Calculated properties

Task: estimate the r²SCAN result for Gd<sub>3</sub>MgPtAu (space group P3m1).
Answer: density 10.28 g/cm³, energy above competing phases 98 meV/atom, cohesive energy 4.52 eV/atom and states at Fermi level 0.66 per eV per atom

Task: estimate the r²SCAN result for MnGeF<sub>6</sub> (space group R-3).
Answer: density 3.94 g/cm³, energy above competing phases -121 meV/atom and cohesive energy 4.33 eV/atom

Q: What does PBE give for Cs3KPd (space group Pm-3m)?
A: The density is 2.52 g/cm³, the energy above competing phases is 70 meV/atom, the cohesive energy is 1.28 eV/atom and the states at Fermi level is 0.06 per eV per atom.

Task: estimate the r2SCAN+U result for RbFe<sub>2</sub>O<sub>4</sub> (space group P6<sub>3</sub>22).
Answer: density 3.59 g/cm³ and energy above competing phases 117 meV/atom

Task: estimate the r²SCAN result for W<sub>2</sub>Be<sub>2</sub>C<sub>3</sub> (space group P6<sub>3</sub>/mmc).
Answer: density 11.46 g/cm³, energy above competing phases 11 meV/atom, cohesive energy 6.84 eV/atom and states at Fermi level 0.07 per eV per atom

Q: What does PBE give for TlSrF4 (space group P4/mmm)?
A: The density is 6.06 g/cm³, the energy above competing phases is 48 meV/atom, the cohesive energy is 4.17 eV/atom and the states at Fermi level is 0.36 per eV per atom.

Q: What does r2SCAN+rVV10 give for CaBi2XeO4 (space group P4/mmm)?
A: The density is 6.48 g/cm³ and the cohesive energy is 3.98 eV/atom.

Task: estimate the r²SCAN result for TiFeGe (space group P-62m).
Answer: density 6.93 g/cm³, cohesive energy 4.91 eV/atom and states at Fermi level 0.51 per eV per atom

Task: estimate the r²SCAN result for KB<sub>2</sub>AsO<sub>6</sub> (space group Cc).
Answer: density 3.55 g/cm³, energy above competing phases 60 meV/atom and cohesive energy 5.38 eV/atom

Q: What does r²SCAN give for CaBi<sub>2</sub> (space group Cmmm)?
A: The density is 8.09 g/cm³, the energy above competing phases is 28 meV/atom, the cohesive energy is 2.81 eV/atom and the states at Fermi level is 0.34 per eV per atom.

Task: estimate the PBE result for Li3In (space group P21/m).
Answer: density 3.00 g/cm³, energy above competing phases 18 meV/atom, cohesive energy 2.02 eV/atom and states at Fermi level 0.28 per eV per atom

Task: estimate the r²SCAN result for PrFeO<sub>3</sub> (space group I4/mmm).
Answer: density 6.82 g/cm³ and energy above competing phases 59 meV/atom
In the lab, PrFeO3 (Pnma) shows a density of 6.82 g/cm³ (single crystal, X-ray density, X-ray diffraction).